Computed values

## AsSSi, neutral V_Si defect in a sheet, 36-atom host supercell, chemical potentials taken from the elemental phases
MACE-MPA-0 (machine-learned potential) results
defect formation energy: 2.17 eV

## Ni2Ge [P-62m], neutral Ge vacancy (site 1 of 2), 27-atom cell, Ge-rich
DFT (PBEsol) results
defect formation energy: 2.64 eV

## ordered Hf0.25Ti0.75Si [Pmc21], neutral V_Si defect (next to 2 Hf, 2 Si and 5 Ti), 32-atom host supercell, chemical potentials taken from the elemental phases
DFT (PBEsol) results
defect formation energy: 2.97 eV

## Al12NiRu [Amm2], neutral V_Al defect (next to 10 Al and 1 Ru), 42-atom host supercell, chemical potentials taken from the elemental phases
DFT (PBEsol) results
defect formation energy: -0.02 eV

## YSc2Cu [Cmcm], neutral Sc-on-Y antisite, 32-atom cell, from the pure elements
rMS-RPBEl results
remark: doubtful: it includes the strain energy of another functional's geometry
defect formation energy: 0.09 eV

## BGaPSb [Cm], neutral V_Sb defect (site 2 of 3), 24-atom host supercell, chemical potentials taken from the elemental phases
DFT (r2SCAN) results
defect formation energy: 1.75 eV

## Ag3In7Sn2 [P3m1], neutral Sn-on-In antisite (site 2 of 7), 36-atom cell, from the pure elements
DFT (LDA) results
remark: doubtful: it includes the strain energy of another functional's geometry
defect formation energy: 0.16 eV

## As3GeIr4La2 [P-4m2], neutral Ge_As defect (5-fold site), 30-atom host supercell, chemical potentials taken from the elemental phases
PET-OMat-S (machine-learned potential) results
defect formation energy: -0.10 eV

## ordered AlP0.25As0.75 [Pm], neutral Al_P defect, 32-atom host supercell, chemical potentials taken from the elemental phases
MACE-MPA-0 (machine-learned potential) results
defect formation energy: 2.77 eV

## MnPt3Si4Y2 [P-4m2], neutral V_Pt defect (4-fold site), 30-atom host supercell, chemical potentials taken from the elemental phases
r2SCAN+rVV10 results
defect formation energy: 1.67 eV

## Cl6OsTl [R-3m], neutral V_Tl defect, 32-atom host supercell, chemical potentials taken from the elemental phases
DFT (LDA) results
remark: doubtful: it includes the strain energy of another functional's geometry
defect formation energy: 2.45 eV

## Al6NP4As [Pm], neutral P-on-As antisite, 48-atom cell, from the pure elements
DFT (LDA) results
remark: doubtful: it includes the strain energy of another functional's geometry
defect formation energy: -0.36 eV

## BaBiHgNa [F-43m], neutral Ba_i defect, 32-atom host supercell, chemical potentials taken from the elemental phases
r2SCAN+SOC results
remark: doubtful: it includes the strain energy of another functional's geometry
defect formation energy: 0.96 eV

## Bi3CuO6 [P2/m], neutral Li_i defect, 40-atom host supercell, chemical potentials taken from the elemental phases
optB88-vdW results
remark: doubtful: it includes the strain energy of another functional's geometry
defect formation energy: -1.72 eV

## Zr2PtNiGe4 [Pm], neutral Pt vacancy, 32-atom cell, from the pure elements
TM results
remark: doubtful: it includes the strain energy of another functional's geometry
defect formation energy: 1.65 eV

## Cu2MgSr [P63/mmc], neutral V_Sr defect, 32-atom host supercell, chemical potentials taken from the elemental phases
DFT (PBEsol) results
defect formation energy: 2.68 eV

## ordered Hg0.625Zn0.375Te [P1], neutral Zn_Te defect (site 4 of 8), 32-atom host supercell, chemical potentials taken from the elemental phases
DFT (LDA) results
remark: doubtful: it includes the strain energy of another functional's geometry
defect formation energy: 2.38 eV

## Hf3SiC [Cmcm], neutral Si vacancy, 30-atom cell, from the pure elements
DFT (r2SCAN) results
defect formation energy: 3.35 eV

## calcium sulphate [I41/a], neutral V_S defect, 24-atom host supercell, chemical potentials taken from the elemental phases
DFT (PBEsol) results
defect formation energy: 9.37 eV

## ClRhTe, neutral V_Rh defect in a sheet, 36-atom host supercell, chemical potentials taken from the elemental phases
MACE-MPA-0 (machine-learned potential) results
defect formation energy: 1.07 eV

## BFe6Ga2 [P31m], neutral Fe_Ga defect, 27-atom host supercell, chemical potentials taken from the elemental phases
MACE-MPA-0 (machine-learned potential) results
defect formation energy: 0.85 eV

## ordered ZnS0.25Te0.75 [Amm2], neutral Te_i defect, 32-atom host supercell, chemical potentials taken from the elemental phases
PET-OMat-S+D3(BJ) (machine-learned potential) results
defect formation energy: 1.81 eV

## ordered Zr1.5Ti0.5CSn [P3m1], neutral V_Zr defect (site 2 of 3), 32-atom host supercell, chemical potentials taken from the elemental phases
MACE-MPA-0 (machine-learned potential) results
defect formation energy: 4.28 eV

## In5AlSb6 [P3m1], neutral Li interstitial, 36-atom cell, from the pure elements
r2SCAN+rVV10 results
remark: doubtful
defect formation energy: -0.09 eV